First-principles data

Task: estimate the HSE06+D3 result for a sheet of BiSe2 (space group C2/m) (1 layer).
Answer: theoretical electronic band gap 1.85 eV

Q: What does LDA give for Ba2Cu3O5 (space group Immm) (remark: doubtful: it includes the strain energy of another functional's geometry)?
A: The E_f is -1.74 eV atom⁻¹.

Task: estimate the PET-OMat-S (machine-learned potential) result for Zr9Mo3PdRh5 (space group P-31m, #162) (mid pair).
Answer: pairwise interaction energy ΔE_int (positive = repulsive) 0.047 eV

Task: estimate the rev-vdW-DF2 result for TaW3Se5Te3 (space group P3m1, #156).
Answer: density of states within about 0.4 eV of the Fermi energy 0.278 states/eV per atom

Q: What does HSE06 give for Ba2Sr2Au4AsP3 (space group C2, #5)?
A: The atomic volume is 25.0 Å3/atom.

Q: What does r2SCAN give for Cd2ZnSSe2 (space group P3m1, #156)?
A: The unit-cell edge length a is 4.149 Å and the lattice constant c is 20.62 Å.

Task: estimate the revTPSS result for Cr2Se2ClI (space group Pmm2, #25) (remark: doubtful: the gap is so narrow that the bands may be inverted).
Answer: electron effective mass m* 0.49 m₀

Q: What does v2-sregTM give for the (100) facet of Pd3S (space group Cmcm, #63) (3.7 Å thick layer)?
A: The work function Φ is 4.37 eV.

Task: estimate the r2SCAN result for Ga2SnTe (space group I-42d, #122).
Answer: unit-cell edge length a 6.194 Å and lattice constant c 12.50 Å

Task: estimate the HISS result for the (010) facet of orthorhombic BiVO4 (17.8 Å thick layer) (remark: doubtful: it includes the strain energy of another functional's geometry).
Answer: E_surf 0.24 J m-2

Task: estimate the r2SCAN result for Au on the Ag site (AuAg) in Ni4AgIn (space group F-43m, #216) (sublattice concentration 1/4) (remark: not the ground state; doubtful).
Answer: substitution energy -0.20 eV

Q: What does PBEsol give for the (110) facet of FeCoSb4 (space group P2/m, #10) (11.2 Å thick layer)?
A: The E_surf is 1.01 J m-2.